First-principles data

ωB97M-V/C-PCM//B3LYP-D4 gives the aqueous oxidation of the Si-Si bond of SiH(OSiH3)2-SiH3 (a cluster model of silicon's native oxide) by H2SO5 (3 extra explicit water molecules, etchant 1 M with components pre-complexed, non-lowest alternative, multi-step oxidation) (remark: this method missed its lab check) a Gibbs energy barrier at 25 °C (largest rise from the reactants or any minimum reached first) of 103.4 kJ/mol.